Formula; Symmetry; Case; Functional; Remark; Result
TiSn3Se8; P2/m; under uniaxial strain of +1.2% in the [100] direction; rVV10; without LO-TO splitting; top zone-centre optical mode 239 1/cm
LaIn2AuO6; P-1; -; r2SCAN; doubtful; electron band mass 1.49 m_e
B11 TiAg; P4/nmm; +1.2% [100]/[001] shear strain; MACE-MPA-0 (machine-learned potential); -; "energy relative to the unstrained structure 0.430 meV atom⁻¹; shear stress component 0.651 GPa"
Na3HF2; Immm; +1.6% uniaxial strain along [001], other dimensions held; r2SCAN; -; ε(0) 5.9